DFT results

Q: What does PBE+D3(BJ) give for W3MoS2Se6 (#6)?
A: The formation energy is -0.68 eV/atom.

Task: estimate the SevenNet-l3i5 (machine-learned potential) result for BaSrZr2O6 (#38).
Answer: formation energy -3.21 eV/atom